Computed values

## orthorhombic scandium telluride (Sc3Te4) in Cmmm, orthorhombic, point defect Te_Sc^× (site 2 of 2), Sc-rich environment, 28 atoms per supercell
MACE-MPA-0 (machine-learned potential) results
energy of formation: 5.1 eV

## tetragonal Co-Cu-Al compound Co3CuAl2 in P4mm, tetragonal, point defect V_Al^× (next to 4 Al, 6 Co and 4 Cu), 24-atom host supercell, chemical potentials taken from the elemental phases
r2SCAN results
remark: doubtful: it includes the strain energy of another functional's geometry
energy of formation: 2.3 eV

## monoclinic lanthanum indium bismuth selenide (LaIn2BiSe4) in P2/m, monoclinic, point defect V_In^× (site 2 of 2), 32-atom host supercell, chemical potentials taken from the elemental phases
PET-OMat-S (machine-learned potential) results
energy of formation: 0.4 eV

## trigonal calcium aluminum selenide (Ca2Al2Se5) in P-3m1, trigonal, point defect V_Ca^×, 36-atom host supercell, chemical potentials taken from the elemental phases
MACE-MPA-0+D3(BJ) (machine-learned potential) results
energy of formation: 6.2 eV

## rhombohedral HgGeF6 in R-3, rhombohedral, point defect Li_i^×, 32-atom host supercell, chemical potentials taken from the elemental phases
HSE06 results
remark: doubtful: it includes the strain energy of another functional's geometry
energy of formation: -2.4 eV

## LaYP2 in P4/mmm, neutral P vacancy (next to 4 La and 2 Y), 32-atom cell, from the pure elements
r2SCAN results
energy of formation: 3.4 eV

## tetragonal strontium platinum nickel antimonide (Sr2PtNi3Sb4) in P-4m2, tetragonal, point defect V_Sb^× (site 2 of 3), 30-atom host supercell, chemical potentials taken from the elemental phases
PBEsol results
energy of formation: 1.7 eV

## tetragonal PuNTe in P4/nmm, tetragonal, point defect V_Pu^×, 24-atom host supercell, chemical potentials taken from the elemental phases
r2SCAN+D3(BJ) results
energy of formation: 8.6 eV

## In2PBi in I-42d, neutral In vacancy, 32-atom cell, from the pure elements
PBEsol results
remark: doubtful
energy of formation: 2.1 eV

## triclinic P2S7 in P-1, triclinic, point defect V_S^× (site 1 of 7), P-rich environment, 36 atoms per supercell
r2SCAN+D3(BJ) results
energy of formation: 1.3 eV

## triclinic CsH2N in P1, triclinic, point defect H_i^×, 52-atom host supercell, chemical potentials taken from the elemental phases
HSE06 results
remark: doubtful: it includes the strain energy of another functional's geometry
energy of formation: 0.7 eV

## trigonal calcium gold indium germanide (Ca3AuIn3Ge2) in P31m, trigonal, point defect Au_Ge^×, 27-atom host supercell, chemical potentials taken from the elemental phases
MS1 results
remark: doubtful: it includes the strain energy of another functional's geometry
energy of formation: -0.5 eV